Computed values

Formula & Symmetry & Method & Cell volume per atom [A^3/atom] \\
\hline
Rh$_{2}$AgGe & Fm$\bar{3}$m, cubic & DFT-PBEsol & 14.4 \\